Calculated properties

1. Li4ScPd3 (Immm): DFT-r2SCAN product of λ and the phonons' mean square energy in r2SCAN 134 meV², logarithmic mean energy of the phonons that couple 11.7 meV
2. trigonal hafnium tantalum aluminum carbide Hf3TaAl2C2 (P3m1): DFT-r2SCAN product of λ and the phonons' mean square energy in r2SCAN 347 meV², logarithmic mean energy of the phonons that couple in r2SCAN 21.6 meV
3. tetragonal yttrium copper germanide YCu2Ge2 (I4/mmm): DFT-r2SCAN product of λ and the phonons' mean square energy in r2SCAN 84 meV², logarithmic mean energy of the phonons that couple in r2SCAN 14.5 meV
4. orthorhombic scandium bismuth telluride Sc2BiTe (Pbcm): DFT-r2SCAN product of λ and the phonons' mean square energy in r2SCAN 83 meV², logarithmic mean energy of the phonons that couple in r2SCAN 17.6 meV
5. Hf2ZrO (Cc): DFT-r2SCAN product of λ and the phonons' mean square energy in r2SCAN 104 meV², logarithmic mean energy of the phonons that couple in r2SCAN 16.5 meV
6. rhombohedral Al8BC5 (R-3m): DFT-r2SCAN product of λ and the phonons' mean square energy in r2SCAN 776 meV², logarithmic mean energy of the phonons that couple in r2SCAN 33.2 meV
7. tetragonal Zr-Ga compound ZrGa3 (I4/mmm): DFT-r2SCAN product of λ and the phonons' mean square energy in r2SCAN 97 meV², logarithmic mean energy of the phonons that couple in r2SCAN 14.4 meV, depairing current density without defects 0.00 MA/cm²
8. tetragonal Ca-Hf-Pt compound CaHfPt2 (P4/mmm): DFT-r2SCAN product of λ and the phonons' mean square energy in r2SCAN 48 meV², logarithmic mean energy of the phonons that couple 9.2 meV
9. monoclinic Sc5CO5 (C2/m): DFT-r2SCAN product of λ and the phonons' mean square energy in r2SCAN 593 meV², logarithmic mean energy of the phonons that couple 41.9 meV